## melt-quenched amorphous tantalum hafnium germanium tungsten oxide (Hf/(Ta+Hf+Ge+W) = 0.35, Ge/(Ta+Hf+Ge+W) = 0.22, W/(Ta+Hf+Ge+W) = 0.06)
r2SCAN+rVV10 results
remark: a learned potential made the glass; this method failed its lab check; its conductivities tend to be low
Allen-Feldman thermal conductivity at 300 K: 0.635 W/(m K)
thermal diffusivity at 300 K: 0.288 mm²/s

## melt-quenched amorphous SiAlTiON (19.6 at.% Si, 18 at.% Al, 2.4 at.% Ti, 38.4 at.% O and 21.6 at.% N)
hybrid DFT (HSE06) results
remark: a learned potential made the glass
calculated gap with tail states: 3.686 eV

## melt-quenched amorphous SiAlON (27.2 at.% Si, 12.2 at.% Al, 36.4 at.% O and 24.2 at.% N)
r2SCAN+rVV10 results
remark: a learned potential made the glass
density: 2.879 g/cm³
Young's modulus: 158.953 GPa
mean coordination of the cations: 4.107
mean bond length: 1.736 Å
formation energy: -2.191 eV/atom

## melt-quenched amorphous Se-Sb-Ge (19 at.% Sb and 12 at.% Ge, balance Se)
r2SCAN+rVV10 results
remark: a learned potential made the glass; this method failed its lab check; its conductivities tend to be low
Allen-Feldman thermal conductivity at 300 K: 0.145 W/(m K)
thermal diffusivity at 300 K: 0.111 mm²/s

## amorphous Si<sub>0.61</sub>Al<sub>0.15</sub>Mg<sub>0.13</sub>Zr<sub>0.11</sub>O<sub>0.806</sub>N<sub>0.659</sub>
r2SCAN+rVV10 results
remark: a learned potential made the glass
mean Born charge (Al): 2.80 e
mean Born charge (Mg): 2.17 e
mean Born charge (N): -2.33 e
mean Born charge (O): -1.98 e
mean Born charge (Si): 3.20 e
mean Born charge (Zr): 4.42 e

## amorphous Si2N2O, Sc on Si's site
hybrid DFT (HSE06) results
remark: this method failed its lab check in oxides; a learned potential made the glass; the carrier often lies away from the defect
standard deviation over sites of the transition level above valence band (0/-1): 0.33 eV

## melt-quenched amorphous Ge-S-Te-Se (21 at.% S, 21 at.% Te and 18 at.% Se, balance Ge)
DFT (r2SCAN) results
remark: a learned potential made the glass
static dielectric constant: 16.220

## amorphous Al53Y24Hf23 oxide
r2SCAN+rVV10 results
remark: a learned potential made the glass; this method failed its lab check; its conductivities tend to be low
Allen-Feldman thermal conductivity (600 K): 1.10 W/(m K)